1. EuFe$_4$Ge$_2$ [P4$_2$/mnm, tetragonal]: PBE+U E$_{form}$ -0.13 eV atom⁻¹
2. In3V3N8 [P-6]: PET-OMat-S (machine-learned potential) elastic stiffness coefficient c$_{44}$ 16.48 GPa
3. B$_2$Co$_9$Ni$_4$Y$_3$ [P6/mmm, hexagonal]: DFT (PBE) magnetization M 0.50 μ_B/atom
4. AlAs$_2$Bi$_2$Ga$_2$In [Pm, monoclinic]: DFT (PBEsol) E$_{form}$ -0.07 eV atom⁻¹
5. HfZr3O8 [C2/c]: SevenNet-0+D3(BJ) (machine-learned potential) G$_{Hill}$ 55.22 GPa, E$_{VRH}$ 148.9 GPa, Γ-point frequency of the computational cell's topmost phonon branch 693.9 cm^-1, relative energy E$_{rel}$ (reference: Amm2 ordering) -0.464 meV per atom, VRH Poisson's ratio 0.348, isotropic aggregate V$_P$ 5.788 km s⁻¹
6. IrO$_2$ [P4$_2$/mnm, tetragonal], under biaxial strain of +0.75% in the (001) plane: MACE-MPA-0 (machine-learned potential) min. optical phonon freq. at Γ (imag. as negative) 133.0 cm^-1
7. InN$_2$Y [C2/m, monoclinic], uniaxial strain ε = +2% along [100]: MACE-MPA-0 (machine-learned potential) total energy per atom referenced to zero strain 4.351 meV per atom, longitudinal stress in uniaxial tension (+) or compression (−) 4.957 GPa
8. AgAuCl$_6$Tc [R3, rhombohedral]: optB88-vdW E$_{form}$ -0.66 eV atom⁻¹
9. Cl$_3$Cu$_4$I [P-43m, cubic], under biaxial strain of -1% in the (111) plane: GFN1-xTB (tight binding) min. optical phonon freq. at Γ (imag. as negative) 60.90 cm^-1
10. HfO$_4$Ti [Pmmm, orthorhombic]: GLLB-SC calculated band gap 3.80 eV [experimental value: HfO4Ti (orthorhombic, Pbcn): optical gap = 3.42 eV (nanostructure, nanocrystalline sputtered film, allowed indirect transition, optical transmission)]
11. Al4PAs3 [Amm2], on the lattice of Ga4PAs3: DFT-LDA electron effective mass 0.35 m_e
12. Se$_2$SnTe$_2$Ti [P3m1, trigonal]: PET-OMat-S (machine-learned potential) (remark: doubtful: it includes the strain energy of another functional's geometry) E$_{form}$ -0.40 eV atom⁻¹